triclinic KS2F9 (space group No. 2) by r2SCAN+rVV10 => hole density-of-states effective mass 8.9 m_e, effective density of states for holes at T = 300 K 6.7e+20 cm⁻³, valence-band separation Ev1 − Ev2 0.02 eV